DFT results

We ran HSE06 on monoclinic Rb$_4$HClBr$_2$ (space group P2/m, No. 10) (ε_[001] = -3%, uniaxial) and found that its atomic volume is 37.3 Å³/atom.